According to HSE06, Y2NBi in P4/nmm (-2% (110) biaxial strain) has a theoretical E_gap of 0.0 eV.

At the PBEsol level, Ta2NbSi in Ama2 (+1% biaxial strain in the (010) plane, other dimensions held) shows a density of states N(E) averaged over approximately E_F ± 0.2 eV of 1.109 states/eV per atom, a total energy per atom referenced to zero strain of 4.517 meV/atom and an avg. in-plane stress (+ = tension) of 4.315 GPa.

According to PBEsol, NaAg2BiBr4Cl2 in P1 has a S-wave velocity of the polycrystalline material of 1.067 km/s and a Debye temperature (elastic) of 118.6 K.

At the CAM-B3LYP level, Rb2SeO2F4 in I4/mmm shows a theoretical minimum direct band gap of 8.422 eV.

At the PBEsol level, Ti5Ir in P4/mmm shows a softest optical mode frequency at q = 0 (negative if unstable) of 105.5 cm^-1, a phonon contribution to the basal-plane electrical resistivity at 300 K of 51.33 uOhm cm, a phonon-limited resistivity along the c axis at 300 K of 179.5 uOhm cm, an electron-phonon coupling constant λ of 1.339 and an electron mean free path at 300 K of 1.547 nm.

According to r2SCAN, ZrFe2Ga in Fm-3m (lattice parameters set to TiFe2Ga values) (remark: doubtful: a control may not isolate what it is meant to, or may not be quite as described) has a softest optical mode frequency at q = 0 (negative if unstable) of 225.5 cm^-1.

At the LDA level, Ni3PtN in Pm-3m shows a theoretical E_gap of 0.0 eV.

According to PBEsol, AlB4N5 in I-4 (+3% (001) biaxial strain) has a total energy per atom referenced to zero strain of 23.00 meV/atom and an avg. in-plane stress (+ = tension) of 17.95 GPa.

According to r2SCAN, MgCdZnO3 in P3m1 (-1% (0001) biaxial strain) has a direction-averaged lattice contribution to the thermal conductivity at 300 K of 16.79 W/(m K), a lattice thermal conductivity perpendicular to the c axis at 300 K of 21.27 W/(m K), a c-axis lattice thermal conductivity at 300 K of 7.827 W/(m K) and a mean κ_lat of the monoisotopic crystal at T = 300 K of 17.91 W/(m K).

According to MACE-MPA-0 (machine-learned potential), KRb3Ag4Se4 in I4mm (under +5.4% shear between [001] and [110]) has a total energy per atom referenced to zero strain of 2.348 meV/atom and a shear stress τ of 0.499 GPa.

At the PBEsol level, gamma'-MoC in P63/mmc (on the lattice of MoN) (remark: without LO-TO splitting) shows a highest Γ-point phonon frequency of 751 cm^-1.

At the GLLB-SC level, Zn2STe in P-4m2 (+1.6% [001] uniaxial strain, lateral dimensions fixed) shows a theoretical E_gap of 1.7 eV. Experiment gives unstrained ZnS0.5Te0.5 (alloy) a band gap of 2.36 eV.